First-principles data

We ran r2SCAN+rVV10 on C4H6N14Ni [P-1] and found that its number of 1s electrons per hydrogen atom in filled states is 0.6 and its DOS-weighted average of E − E$_{VBM}$ over occupied H 1s states is -7.02 eV.
We ran r2SCAN+rVV10 on PbGdAgTe3 [P21/m] and found that its number of 4f electrons per gadolinium atom in filled states is 7.1, its DOS-weighted average of E − E$_{VBM}$ over occupied Gd 4f states is -5.23 eV, its number of 5s electrons per tellurium atom in filled states is 1.8, its DOS-weighted average of E − E$_{VBM}$ over occupied Te 5s states is -10.70 eV, its number of 5p electrons per tellurium atom in filled states is 4.5 and its DOS-weighted average of E − E$_{VBM}$ over occupied Te 5p states is -2.05 eV.
We ran r2SCAN on Zr2TiNiIr2Al3 [Amm2] and found that its number of 5d electrons per iridium atom in filled states is 8.0, its iridium 5d band centre (filled states only, Fermi level at zero) is -3.33 eV, its number of 3p electrons per aluminum atom in filled states is 2.4 and its aluminum 3p band centre (filled states only, Fermi level at zero) is -3.16 eV.
We ran r2SCAN on LaZn2Al3 [P6/mmm] and found that its number of 5d electrons per lanthanum atom in filled states is 2.5, its lanthanum 5d band centre (filled states only, Fermi level at zero) is -2.41 eV, its number of 4f electrons per lanthanum atom in filled states is 0.2, its lanthanum 4f band centre (filled states only, Fermi level at zero) is -1.27 eV, its number of 3d electrons per zinc atom in filled states is 9.9 and its zinc 3d band centre (filled states only, Fermi level at zero) is -8.02 eV.
When Cs$_{2}$Y$_{2}$NpS$_{6}$ [C2/m, no. 12] is calculated with r2SCAN+rVV10, the number of 5p electrons per cesium atom in filled states is 6.0, the DOS-weighted average of E − E$_{VBM}$ over occupied Cs 5p states is -8.11 eV, the number of 4d electrons per yttrium atom in filled states is 1.7, the number of 6d electrons per neptunium atom in filled states is 2.3, the number of 5f electrons per neptunium atom in filled states is 3.9 and the DOS-weighted average of E − E$_{VBM}$ over occupied Np 5f states is -0.53 eV.
We ran r2SCAN+rVV10 on Y$_{6}$CrBi$_{2}$ [P$\bar{6}$2m, no. 189] and found that its number of 4d electrons per yttrium atom in filled states is 2.1, its yttrium 4d band centre (filled states only, Fermi level at zero) is -1.49 eV, its number of 3d electrons per chromium atom in filled states is 4.9, its chromium 3d band centre (filled states only, Fermi level at zero) is -1.82 eV, its number of 6s electrons per bismuth atom in filled states is 1.6 and its bismuth 6s band centre (filled states only, Fermi level at zero) is -11.38 eV.
When NaPt$_{5}$Ge$_{2}$ [Immm, no. 71] is calculated with r2SCAN, the number of 5d electrons per platinum atom in filled states is 9.0, the platinum 5d band centre (filled states only, Fermi level at zero) is -3.49 eV, the number of 4s electrons per germanium atom in filled states is 1.5, the germanium 4s band centre (filled states only, Fermi level at zero) is -9.64 eV, the number of 4p electrons per germanium atom in filled states is 2.8 and the germanium 4p band centre (filled states only, Fermi level at zero) is -4.84 eV.
When Hf$_{6}$ON$_{2}$ [P$\bar{3}$1m, no. 162] is calculated with r2SCAN, the number of 5d electrons per hafnium atom in filled states is 2.8, the hafnium 5d band centre (filled states only, Fermi level at zero) is -2.14 eV, the number of 2p electrons per oxygen atom in filled states is 4.8, the oxygen 2p band centre (filled states only, Fermi level at zero) is -7.07 eV, the number of 2p electrons per nitrogen atom in filled states is 4.1 and the nitrogen 2p band centre (filled states only, Fermi level at zero) is -5.18 eV.
When Sr$_{2}$Ag$_{4}$GeSb$_{3}$ [P$\bar{4}$m2, no. 115] is calculated with r2SCAN+rVV10, the number of 5s electrons per antimony atom in filled states is 1.7, the antimony 5s band centre (filled states only, Fermi level at zero) is -9.52 eV, the number of 5p electrons per antimony atom in filled states is 4.2 and the antimony 5p band centre (filled states only, Fermi level at zero) is -2.74 eV.
We ran r2SCAN+U on CaFeV(P$_{2}$O$_{7}$)$_{2}$ [P1, no. 1] and found that its number of 3d electrons per iron atom in filled states is 5.6, its DOS-weighted average of E − E$_{VBM}$ over occupied Fe 3d states is -7.25 eV, its number of 3d electrons per vanadium atom in filled states is 3.0, its DOS-weighted average of E − E$_{VBM}$ over occupied V 3d states is -2.27 eV, its number of 3p electrons per phosphorus atom in filled states is 1.1 and its DOS-weighted average of E − E$_{VBM}$ over occupied P 3p states is -6.87 eV.
We ran r2SCAN+rVV10 on C$_{12}$H$_{18}$N$_{6}$O [C2/c, no. 15] and found that its number of 2p electrons per carbon atom in filled states is 2.8, its DOS-weighted average of E − E$_{VBM}$ over occupied C 2p states is -5.32 eV, its number of 1s electrons per hydrogen atom in filled states is 0.7, its DOS-weighted average of E − E$_{VBM}$ over occupied H 1s states is -5.77 eV, its number of 2p electrons per oxygen atom in filled states is 5.0 and its DOS-weighted average of E − E$_{VBM}$ over occupied O 2p states is -3.54 eV.
We ran r2SCAN on BaAg$_{2}$Au$_{3}$ [Cmcm, no. 63] and found that its number of 5p electrons per barium atom in filled states is 6.0, its barium 5p band centre (filled states only, Fermi level at zero) is -14.04 eV, its number of 4d electrons per silver atom in filled states is 9.9, its silver 4d band centre (filled states only, Fermi level at zero) is -4.68 eV, its number of 5d electrons per gold atom in filled states is 9.8 and its gold 5d band centre (filled states only, Fermi level at zero) is -4.26 eV.
When Y3Ga5ZrO14 [P321] is calculated with r2SCAN, the number of 4d electrons per yttrium atom in filled states is 1.1, the DOS-weighted average of E − E$_{VBM}$ over occupied Y 4d states is -2.21 eV, the number of 4s electrons per gallium atom in filled states is 0.5, the DOS-weighted average of E − E$_{VBM}$ over occupied Ga 4s states is -5.11 eV, the number of 4p electrons per gallium atom in filled states is 0.8 and the DOS-weighted average of E − E$_{VBM}$ over occupied Ga 4p states is -3.02 eV.
We ran r2SCAN on AgAu$_{3}$In [P2$_{1}$/m, no. 11] and found that its number of 5p electrons per indium atom in filled states is 2.4 and its indium 5p band centre (filled states only, Fermi level at zero) is -4.19 eV.
We ran r2SCAN on ScNiCuSi$_{2}$ [I$\bar{4}$m2, no. 119] and found that its number of 3d electrons per scandium atom in filled states is 1.9, its scandium 3d band centre (filled states only, Fermi level at zero) is -2.19 eV, its number of 3d electrons per nickel atom in filled states is 8.9, its nickel 3d band centre (filled states only, Fermi level at zero) is -2.24 eV, its number of 3d electrons per copper atom in filled states is 9.7 and its copper 3d band centre (filled states only, Fermi level at zero) is -4.06 eV.
We ran r2SCAN on Ag2MnCr2Se6 [C2/m] and found that its number of 4p electrons per selenium atom in filled states is 4.7 and its DOS-weighted average of E − E$_{VBM}$ over occupied Se 4p states is -3.22 eV.
When La$_{3}$Ni$_{3}$Bi$_{4}$ [I$\bar{4}$3d, no. 220] is calculated with r2SCAN, the number of 6s electrons per bismuth atom in filled states is 1.7, the bismuth 6s band centre (filled states only, Fermi level at zero) is -10.72 eV, the number of 6p electrons per bismuth atom in filled states is 3.5 and the bismuth 6p band centre (filled states only, Fermi level at zero) is -2.44 eV.
We ran r2SCAN on LaPdGa$_{6}$ [P4/mmm, no. 123] and found that its number of 4s electrons per gallium atom in filled states is 1.0, its gallium 4s band centre (filled states only, Fermi level at zero) is -6.82 eV, its number of 4p electrons per gallium atom in filled states is 2.0 and its gallium 4p band centre (filled states only, Fermi level at zero) is -3.56 eV.
When ZrBi$_{2}$ [Pnnm, no. 58] is calculated with r2SCAN+rVV10, the number of 4d electrons per zirconium atom in filled states is 3.2, the zirconium 4d band centre (filled states only, Fermi level at zero) is -2.13 eV, the number of 6s electrons per bismuth atom in filled states is 1.7, the bismuth 6s band centre (filled states only, Fermi level at zero) is -11.20 eV, the number of 6p electrons per bismuth atom in filled states is 3.3 and the bismuth 6p band centre (filled states only, Fermi level at zero) is -3.02 eV.
When Sr$_{2}$P$_{2}$S$_{6}$ [P2$_{1}$/c, no. 14] is calculated with r2SCAN, the number of 3p electrons per phosphorus atom in filled states is 2.9, the number of 3p electrons per sulfur atom in filled states is 4.8 and the DOS-weighted average of E − E$_{VBM}$ over occupied S 3p states is -1.91 eV.
When HfNbIr$_{6}$ [P4/mmm, no. 123] is calculated with r2SCAN, the number of 5d electrons per hafnium atom in filled states is 3.1, the hafnium 5d band centre (filled states only, Fermi level at zero) is -3.47 eV, the number of 4d electrons per niobium atom in filled states is 4.1, the niobium 4d band centre (filled states only, Fermi level at zero) is -3.55 eV, the number of 5d electrons per iridium atom in filled states is 7.9 and the iridium 5d band centre (filled states only, Fermi level at zero) is -3.30 eV.
When Sc$_{11}$Fe$_{4}$In$_{9}$ [Cmmm, no. 65] is calculated with r2SCAN, the number of 5p electrons per indium atom in filled states is 2.5 and the indium 5p band centre (filled states only, Fermi level at zero) is -2.46 eV.
We ran r2SCAN+rVV10 on Mg(NH$_{3}$)$_{2}$Br$_{2}$ [Pnma, no. 62] and found that its number of 2p electrons per nitrogen atom in filled states is 4.4, its DOS-weighted average of E − E$_{VBM}$ over occupied N 2p states is -4.83 eV, its number of 1s electrons per hydrogen atom in filled states is 0.5, its DOS-weighted average of E − E$_{VBM}$ over occupied H 1s states is -6.13 eV, its number of 4p electrons per bromine atom in filled states is 5.7 and its DOS-weighted average of E − E$_{VBM}$ over occupied Br 4p states is -0.95 eV.
When tetragonal CsSnBr$_{3}$ is calculated with r2SCAN+rVV10, the number of 5p electrons per cesium atom in filled states is 6.0, the DOS-weighted average of E − E$_{VBM}$ over occupied Cs 5p states is -9.27 eV, the number of 5s electrons per tin atom in filled states is 1.9, the DOS-weighted average of E − E$_{VBM}$ over occupied Sn 5s states is -6.46 eV, the number of 5p electrons per tin atom in filled states is 1.5 and the number of 4p electrons per bromine atom in filled states is 5.5.